* CF2 at the mono-H-terminated Si(111) surface, one H per topmost Si, coverage 0.87 per nm², reacted: CHF2 (with H from the surface, on Si): r²SCAN+rVV10 (remark: not checked against measurements; other products may be lower) E_ads for reactive adsorption from the gas phase (negative if exothermic) -2.75 eV
* atomic S adsorbed on α-quartz SiO2(0001) with 9.7 geminal silanols per nm², coverage 0.70 per nm², reacted: SOH (with OH from the surface, on Si): HSE06-D3//r²SCAN+rVV10 (remark: the same calculation in r2SCAN+rVV10 missed its lab check; other products may be lower) E_ads for reactive adsorption from the gas phase (negative if exothermic) -1.18 eV
* MoO2Cl2/m-HfO2(001) (clean surface), coverage 0.95 per nm², reacted: split into MoO2Cl (on Hf and O) and Cl (on Hf), 1 Mo-Cl bond opened: rev-vdW-DF2//r²SCAN+rVV10 (remark: not checked against measurements; the surface is metastable, as it has a lower form; other products may be lower) E_ads for reactive adsorption from the gas phase (negative if exothermic) -3.62 eV